Simulation summary

The reaction O-AlMe2* + H2O2 → O-AlMe(OMe)* + H2O (oxidant's insertion; following O-H* + AlMe3 → O-AlMe2* + CH4; the grafted Al is bonded to one O and one OH of the surface) on α-cristobalite SiO2(101) with 4.9 single silanols per nm² (1.63 nm² cell) was studied in HSE06-D3(BJ)//r2SCAN+rVV10 (remark: not checked against measurements), where its E_ads before reaction (negative = bound) equals -0.79 eV, its final-state energy with the by-product desorbed, referenced to the isolated reactants equals -4.24 eV, its reaction energy from isolated reactants to adsorbed products (before desorption) equals -4.84 eV and its ΔE for desorption of the volatile product equals 0.60 eV.

Within transition-state theory on r2SCAN+rVV10, the reaction N-H* + SiH3Me → N-SiH2Me* + H2 (first ligand exchange) on (0001) face of β-Si₃N₄ bearing 6.0 NH₂ and 6.0 NH per 100 Å² (A_cell = 1.50 nm²) (remark: this method missed its lab check on barriers) is found to have a log10 k for the surface reaction of the adsorbed reactant (k in s⁻¹, 300 °C) of -0.6 and a log10 k for the surface reaction of the adsorbed reactant (k in s⁻¹, 400 °C) of 1.2.